Computed values

When the neutral Sb vacancy (VSb) (5-fold site) in InIr4Sr2Sb3 [P-4m2] (vs. pure elements, 40 atoms/cell) is calculated with HSE06 hybrid DFT (remark: doubtful: it includes the strain energy of another functional's geometry), the defect formation energy is 3.8 eV.
We ran HISS on Ni5Pd2Pt2 (001) [C2/m] (t_film = 11.0 Å) and found that its theoretical band gap is 0.0 eV.
We ran r²SCAN+D3(BJ)-ATM on TaNaN2 (110) [I-42d] (t_film = 3.8 Å) and found that its surface energy is 2.1 J/m2.
We ran OFR2 on Sn replacing Pd (SnPd) in Pd3Te8 [R-3] (substituted fraction x = 1/9) (remark: doubtful: it includes the strain energy of another functional's geometry) and found that its substitution energy is 1.1 eV.